Calculated properties

* InAl$_2$PN$_2$ (#156): r2SCAN E$_{form}$ -0.67 eV/atom
* V5Co (Cmmm): HSE06 E$_{form}$ -0.01 eV/atom
* HfPt$_2$Se$_5$Te (#8): rVV10 E$_{form}$ -0.55 eV/atom
* SrAg$_2$GaSn (#44): HSE06 E$_{form}$ -0.34 eV/atom
* HInSe2 (R3m): HSE06 E$_{form}$ -0.35 eV/atom
* MgCd$_3$S$_2$Te$_2$ (#6): optB88-vdW (remark: doubtful: it includes the strain energy of another functional's geometry) E$_{form}$ -0.71 eV/atom
* Si2Sn (P4/nmm): r2SCAN E$_{form}$ 0.34 eV/atom
* Ca$_4$Pd$_4$ZnCd (#12): optB86b-vdW (remark: doubtful: it includes the strain energy of another functional's geometry) E$_{form}$ -0.68 eV/atom
* TaPt2S5Te (Cm): r2SCAN+D3(BJ) E$_{form}$ -0.59 eV/atom
* magnesium sulphate (#82): PBEsol E$_{form}$ -2.01 eV/atom [experiment: MgSO4 (Cmcm): formation enthalpy -1284.9 kJ/mol, or -2.2195 eV/atom (298 K)]
* CoNiAg (#107): HSE06 (remark: doubtful: the cell isn't fully relaxed) E$_{form}$ 0.08 eV/atom
* Hg$_2$Cd$_4$SeTe$_5$ (#156): PET-OMat-S (machine-learned potential) E$_{form}$ -0.37 eV/atom